{"formula": "α-RbN3", "sg": "I4/mcm", "xc": "r²SCAN", "Voigt–Reuss–Hill shear modulus [GPa]": 11.33, "polycrystalline Young's modulus (Hill) [GPa]": 29.17, "stiffness matrix element C11 [GPa]": 40.25, "stiffness matrix element C12 [GPa]": 17.62, "stiffness matrix element C13 [GPa]": 14.91, "stiffness matrix element C33 [GPa]": 32.26}
{"formula": "TeO3", "sg": "R-3c", "case": "Ti incorporated on the Te sublattice (Ti_Te), 1 in 8", "xc": "mBJ", "total spin moment m_s of the cell [μB]": 2, "largest on-site spin moment [μB]": 0.322}
{"formula": "(11-20)-oriented MgYAlGe2 surface", "sg": "P3m1", "case": "6.4 Å film", "xc": "HSE", "electron affinity (EA) [eV]": 4.18}
{"formula": "Pb6STe5", "sg": "P-3m1", "case": "Bi incorporated on the Pb sublattice (Bi_Pb) (site 2 of 3), 1 in 24", "xc": "MVS", "calculated maximum gap around the Fermi energy [eV]": 1.042, "calculated HOMO-LUMO gap [eV]": 0.000}
{"formula": "(10-11)-oriented Ce2N2Se surface", "sg": "P-3m1", "case": "15.1 Å film", "xc": "HSE12s", "calculated E_g (direct) [eV]": 1.501}
{"formula": "CaZrTeO6", "sg": "P312", "case": "N incorporated on the O sublattice (N_O), 1 in 18", "xc": "r²SCAN", "energy of substitution [eV]": 4.98}
{"formula": "wurtzite ZnSe", "case": "Ca incorporated on the Zn sublattice (Ca_Zn), 1 in 24", "xc": "HSE", "calculated maximum gap around the Fermi energy [eV]": 2.397, "calculated HOMO-LUMO gap [eV]": 2.397, "measured": "undoped ZnSe (wurtzite, P63mc): band gap = 2.8 eV (300 K, direct)"}
{"formula": "Ga4Al3As7", "sg": "R3", "case": "neutral Al on the Ga site (Al_Ga) (site 2 of 2), 42-atom cell, from the pure elements", "xc": "HSE", "remark": "doubtful: it includes the strain energy of another functional's geometry", "ΔE_f [eV]": -0.33}
{"formula": "(110)-oriented Pd8Ag surface", "sg": "I4/mmm", "case": "11.7 Å film", "xc": "GGA-PBEsol", "surface formation energy [J/m2]": 1.91}
{"formula": "(010)-oriented YbPd2Si surface", "sg": "Pnma", "case": "6.9 Å film", "xc": "HSE", "density of electronic states g(E) within roughly 0.2 eV on either side of the Fermi level [states/eV per atom]": 0.554}
{"formula": "Ti5In3", "sg": "P63/mcm", "case": "neutral N interstitial, 32-atom cell, In-rich", "xc": "r²SCAN", "ΔE_f [eV]": -4.36}
{"formula": "ordered CdS0.875Se0.125", "sg": "Pmm2", "case": "neutral S monovacancy (V_S) (site 1 of 5), 32-atom cell, from the pure elements", "xc": "HSE", "remark": "doubtful: it includes the strain energy of another functional's geometry", "ΔE_f [eV]": 3.26}